Within HSE06 + SOC, electrons in ScAlCO (R-3m) is found to have a 600 K Seebeck coefficient when doped to 1e+18 carriers per cubic centimeter of -646 uV/K, a 600 K Seebeck coefficient when doped to 1e+19 carriers per cubic centimeter of -448 uV/K, a 600 K Seebeck coefficient when doped to 1e+20 carriers per cubic centimeter of -253 uV/K and a 600 K Seebeck coefficient when doped to 1e+21 carriers per cubic centimeter of -78 uV/K.
cadmium beryllium selenide (CdBeSe$_{2}$) (I$\bar{4}$2d) was studied in DFT-r2SCAN, where its max. longitudinal piezo coefficient e equals 0.09 C/m², its longitudinal d$_{max}$ equals 1.1 pC/N, its maximum piezoelectric strain constant in shear equals 2.2 pC/N, its absolute value of the hydrostatic piezoelectric charge coefficient equals 0.0 pC/N, its largest longitudinal piezoelectric voltage constant equals 13.0 mV m/N and its max. coupling kt² equals 0.1 %.
Within HSE06 + SOC, RhBa$_{2}$TeO$_{6}$ (R$\bar{3}$m) is found to have an equilibrium electron-hole pair density of the undoped crystal at 900 K of 2.5e+16 cm⁻³.
Within r²SCAN+U, CrTlP$_{2}$O$_{7}$ (P2$_{1}$/c) (at 300 kelvin) is found to have a 50% thermal conductivity accumulation frequency of 92 cm-1 and a 90% thermal conductivity accumulation frequency of 334 cm-1.
cobalt gold fluoride (CoAuF$_{6}$) (P$\bar{1}$) (at 300 kelvin) was studied in r²SCAN+U+rVV10, where its median speed of the phonons responsible for heat conduction along the hardest heat-flow direction equals 1.8 km/s and its median relaxation time τ of the heat carriers in the most thermally resistive direction equals 7.6 ps.
Within DFT-r2SCAN, NaGeNbO$_{5}$ (P2$_{1}$/c) (at 600 kelvin) is found to have a lattice component of thermal conductivity (κ$_{l}$) of 1.5 W/m·K, a lattice thermal conductivity κ$_{pure}$ of isotopically pure material of 1.5 W/m·K, a κ$_{L}$ at 100 nm grain size of 1.5 W/m·K, a lattice thermal diffusivity (D$_{lat}$) of 0.52 mm²/s, a C$_{V}$ of 2.95 MJ/(m³ K) and a heat-capacity-weighted anharmonic linewidth-to-frequency ratio in percent of 7.3.
Within r²SCAN + SOC, electron carriers in lanthanum yttrium oxide (LaY$_{7}$O$_{12}$) (I2$_{1}$2$_{1}$2$_{1}$) is found to have a 300 K Seebeck coefficient when doped to 1e+18 carriers per cubic centimeter of -426 uV/K, a 300 K Seebeck coefficient when doped to 1e+19 carriers per cubic centimeter of -233 uV/K, a 300 K Seebeck coefficient when doped to 1e+20 carriers per cubic centimeter of -81 uV/K and a 300 K Seebeck coefficient when doped to 1e+21 carriers per cubic centimeter of -6 uV/K.
Experiment gives ThK2F6 (phase not stated) a refractive index of 1.463 (at 589 nm, least principal value). β1-ThK$_{2}$F$_{6}$ was studied in DFT-HSE06, where its ε$_{inf}$ equals 2.19, its refractive index (RI) equals 1.48, its optical birefringence equals 0.032, its sub-bandgap reflectance equals 0.037 and its electronic polarisability equals 9.64 Å³ per formula unit.
Within r²SCAN+rVV10, rubidium potassium zinc antimonide (RbKZn$_{2}$Sb$_{2}$) (P$\bar{3}$m1) (at 300 kelvin) is found to have a 50% thermal conductivity accumulation frequency of 46 cm-1 and a 90% thermal conductivity accumulation frequency of 111 cm-1.
Within r²SCAN and HSE06, potassium hexafluoroiridate(IV) (P$\bar{3}$m1) is found to have a centre of the most intense infrared absorption band of 558 cm-1, an I$_{IR}$ of the strongest band of 762 km/mol, a total infrared intensity of 1508 km/mol and a max. polar LO freq. of 616 cm-1.
the Mn-Co-Ga compound Mn$_{2}$CoGa (Imm2) was studied in DFT-r2SCAN, where its mean on-site interatomic force constant (IFC) for Mn equals 140 N/m, its mean on-site interatomic force constant (IFC) for Co equals 135 N/m and its mean on-site interatomic force constant (IFC) for Ga equals 136 N/m.
Within DFT-r2SCAN, nickel germanide (Ni$_{19}$Ge$_{12}$) (C2) is found to have a mean on-site interatomic force constant (IFC) for Ni of 136 N/m and a mean on-site interatomic force constant (IFC) for Ge of 151 N/m.
Within DFT-r2SCAN, titanium aluminum carbide (Ti$_{5}$Al$_{2}$C$_{3}$) (R$\bar{3}$m) is found to have a percent expansion of the a axis for 1% volume expansion of 0.31 and a percent change in lattice parameter c per 1% change in volume of 0.38.
LiNbF6 (R-3) was studied in DFT-r2SCAN, where its mean on-site interatomic force constant (IFC) for Li equals 46 N/m, its mean on-site interatomic force constant (IFC) for Nb equals 709 N/m and its mean on-site interatomic force constant (IFC) for F equals 151 N/m.
Electron carriers in copper molybdenum selenide (Cu$_{2}$MoSe$_{4}$) (I$\bar{4}$2m) was studied in r²SCAN + SOC (remark: The undoped crystal's own electrons and holes change the coefficient by 10 μV/K or more up to 10¹⁹ per cm³ at 900 K, and the second set's often at heavier doping and lower temperature too. Those values hang on the gap, and on giving electrons and holes the same relaxation time. r2SCAN usually makes a gap too narrow. HSE06 gives these bands a gap of 1.51 eV), where its peak thermoelectric power factor per relaxation time at 300 K equals 13 ×10¹⁰ W/(m K² s), its peak thermoelectric power factor per relaxation time at 600 K equals 28 ×10¹⁰ W/(m K² s) and its peak thermoelectric power factor per relaxation time at 900 K equals 34 ×10¹⁰ W/(m K² s).
Within DFT-r2SCAN, TiRu7O16 (Immm) is found to have a lattice vibrational free energy at 50 K of 73 meV atom⁻¹, a lattice vibrational free energy at 100 K of 72 meV atom⁻¹, a lattice vibrational free energy at 200 K of 65 meV atom⁻¹, a lattice vibrational free energy at 298 K of 52 meV atom⁻¹, a lattice vibrational free energy at 600 K of -23 meV atom⁻¹ and a lattice vibrational free energy at 1000 K of -178 meV atom⁻¹.